At the PBEsol level, Y$_3$LaBa$_3$O$_9$ (#146) (remark: doubtful: the cell and its end members may not have kept one structure) shows an energy of mixing ΔE$_{mix}$ (reference states: Ba$_3$Y$_4$O$_9$ and Ba$_3$La$_4$O$_9$, both in space group R3) of 1.883 meV atom⁻¹.